Computed values

PBEsol on HSE06 geometries predicts that Sn on Si's site next to interstitial Co in diamond cubic Si [Fd-3m] (charge +1, spin 1, about C2v symmetry, nucleus: Si with 4 Si at 2.35 to 2.36 Å, 4.48 Å from the atom with the most spin, mean of 2 alike) has a Voronoi spin population of the atom of 0.009 electrons. hybrid DFT (HSE06) gives Ge on P's site in zinc-blende InP [F-43m] (charge 0, spin 1/2, about C1 symmetry, nucleus: In with 3 P at 2.54 to 2.57 Å and 1 Ge at 2.70 Å, 2.7 Å from the atom with the most spin) (remark: sensitive to the k-mesh) a Voronoi spin population of the atom of 0.113 electrons, a s contribution to the site's PAW-sphere spin magnetisation of 0.007 electrons, an integrated p spin density inside the atomic PAW sphere of 0.115 electrons and an integrated d spin density inside the atomic PAW sphere of 0.019 electrons. hybrid DFT (HSE06) gives O on P's site next to a vacancy of Ga in zinc-blende GaP [F-43m] (charge -1, spin 1/2, about C1 symmetry, nucleus: Ga with 4 P at 2.36 to 2.41 Å, 5.58 Å from the atom with the most spin) a Voronoi spin population of the atom of 0.029 electrons, a s contribution to the site's PAW-sphere spin magnetisation of 0.003 electrons, an integrated p spin density inside the atomic PAW sphere of 0.018 electrons and an integrated d spin density inside the atomic PAW sphere of 0.006 electrons. DD-PBE0 on HSE06 geometries predicts that a B-on-C substitution next to a vanadium-on-Si substitution in 4H-silicon carbide (4H polytype, charge -1, spin 1/2, on the quasi-cubic site of C and the quasi-cubic site of Si, about Cs symmetry, nucleus: Si with 3 C at 1.90 to 1.92 Å and 1 B at 1.92 Å, 3.21 Å from the atom with the most spin, mean of 2 alike) (remark: a mean over unlike nuclei or directions; sensitive to the k-mesh) has a Voronoi spin population of the atom of 0.008 electrons. hybrid DFT (HSE06) predicts that Mg on C's site next to Sn on C's site in C [Fd-3m] (charge +2, spin 1, about C3v symmetry, nucleus: Sn with 6 C at 2.01 to 2.29 Å and 1 Mg at 2.25 Å, part of the defect, 2.01 Å from the atom with the most spin) (remark: probably depends on the cell's size) has a Voronoi spin population of the atom of 0.010 electrons, a s contribution to the site's PAW-sphere spin magnetisation of -0.034 electrons, an integrated p spin density inside the atomic PAW sphere of -0.016 electrons, an integrated d spin density inside the atomic PAW sphere of 0.155 electrons and a f-projected spin magnetization within the atom's PAW sphere of 0.009 electrons. r2SCAN on HSE06 geometries gives S on O's site next to Zr on Hf's site in monoclinic HfO2 [P21/c] (charge +1, spin 1/2, on the O site with 3 Hf at a mean 2.08 Å, about C1 symmetry, nucleus: Hf with 6 O at 2.05 to 2.25 Å and 1 S at 2.43 Å, 2.43 Å from the atom with the most spin) (remark: this charge is never the stable one) a Voronoi spin population of the atom of 0.013 electrons. r2SCAN on HSE06 geometries gives Zr on Ga's site in zinc-blende GaAs [F-43m] (charge 0, spin 1/2, about D2 symmetry, nucleus: Ga with 4 As at 2.44 to 2.46 Å, 4.06 Å from the atom with the most spin, mean of 4 alike) (remark: another electronic state than HSE06's) a Voronoi spin population of the atom of 0.018 electrons. DD-PBE0 on HSE06 geometries gives a Cd-on-Sn substitution in tetragonal rutile stannic oxide (charge 0, spin 1, about D2h symmetry, nucleus: Sn with 6 O at 2.06 Å, 3.72 Å from the atom with the most spin, mean of 4 alike) a Voronoi spin population of the atom of -0.001 electrons. hybrid DFT (HSE06) predicts that the Ge–Y complex (Ge$_{\mathrm{Zr}}$–Y$_{\mathrm{Zr}}$) in baddeleyite (zirconium dioxide) (charge 0, spin 1/2, about C1 symmetry, nucleus: Y with 7 O at 2.16 to 2.59 Å, part of the defect, 4.55 Å from the atom with the most spin) (remark: a lower, rearranged state exists) has a Voronoi spin population of the atom of 0.005 electrons, a s contribution to the site's PAW-sphere spin magnetisation of 0.001 electrons, an integrated p spin density inside the atomic PAW sphere of 0.005 electrons, an integrated d spin density inside the atomic PAW sphere of 0.002 electrons and a f-projected spin magnetization within the atom's PAW sphere of 0.001 electrons. hybrid DFT (HSE06) gives the F–N complex (F$_{\mathrm{O}}$–N$_{\mathrm{O}}$) in theta-aluminum oxide [C2/m] (charge +1, spin 1/2, on the O site with 3 Al at a mean 1.83 Å and the O site with 3 Al at a mean 1.79 Å, about C1 symmetry, nucleus: F with 2 Al at 1.80 to 2.09 Å, part of the defect, 2.79 Å from the atom with the most spin) a Voronoi spin population of the atom of 0.003 electrons and an integrated p spin density inside the atomic PAW sphere of 0.002 electrons. hybrid DFT (HSE06) gives N on O's site next to N on O's site in HfSiO4 [I41/amd] (charge -1, spin 1/2, about C1 symmetry, nucleus: Hf with 7 O at 2.11 to 2.29 Å and 1 N at 2.14 Å, 2.14 Å from the atom with the most spin) (remark: this charge is never the stable one) a Voronoi spin population of the atom of 0.002 electrons, a s contribution to the site's PAW-sphere spin magnetisation of -0.001 electrons and an integrated d spin density inside the atomic PAW sphere of -0.001 electrons. DD-PBE0 on HSE06 geometries predicts that the Si–Ti complex (Si$_{\mathrm{Al}}$–Ti$_{\mathrm{Al}}$) in aluminum nitride (charge 0, spin 1, about C1 symmetry, nucleus: Si with 4 N at 1.72 to 1.79 Å, part of the defect, 3.17 Å from the atom with the most spin) has a Voronoi spin population of the atom of 0.013 electrons. r2SCAN on HSE06 geometries gives the F–F complex (F$_{\mathrm{O}}$–F$_{\mathrm{O}}$) in rutile (titania) (charge 0, spin 1, about C2 symmetry, nucleus: O with 3 Ti at 1.87 to 2.02 Å, 2.02 Å from the atom with the most spin, mean of 2 alike) a Voronoi spin population of the atom of 0.009 electrons. DD-PBE0 on HSE06 geometries predicts that a Ni-on-Si substitution in zinc-blende Si$_{0.5}$Ge$_{0.5}$ (an ordered alloy, charge +1, spin 1/2, about C3v symmetry, nucleus: Ni with 4 Ge at 2.31 to 2.35 Å, part of the defect and with the most spin) (remark: sensitive to the k-mesh) has a Voronoi spin population of the atom of 0.378 electrons. DD-PBE0 on HSE06 geometries predicts that a Ge-on-Y substitution in C-type yttria (charge 0, spin 1/2, on the Y site with 6 O at a mean 2.28 Å, about C3 symmetry, nucleus: Y with 6 O at 2.24 to 2.35 Å, 3.79 Å from the atom with the most spin, mean of 3 alike) (remark: this charge is never the stable one) has a Voronoi spin population of the atom of 0.005 electrons. hybrid DFT (HSE06) predicts that the Cd–Sc complex (Cd$_{\mathrm{Ga}}$–Sc$_{\mathrm{Ga}}$) in gallium(III) nitride (charge 0, spin 1/2, about Cs symmetry, nucleus: Sc with 4 N at 2.04 to 2.07 Å, part of the defect, 5.2 Å from the atom with the most spin) has a Voronoi spin population of the atom of 0.005 electrons, a s contribution to the site's PAW-sphere spin magnetisation of 0.001 electrons, an integrated p spin density inside the atomic PAW sphere of 0.002 electrons and an integrated d spin density inside the atomic PAW sphere of 0.005 electrons.